Simulation summary

crystal & symmetry & theory & computed direct gap Eg^dir [eV] \\
\hline
Ag2BeO4Si & C2221, #20 & HSE06 hybrid DFT & 2.88 \\